Simulation summary

Compound  Symmetry  Method  ρ_calc [g/cm^3]  Decomposition energy (negative if stable) [meV/atom]  Energy of cohesion [eV atom⁻¹]
CaLaTiMoO₆  Pc  r²SCAN  5.71  32  6.47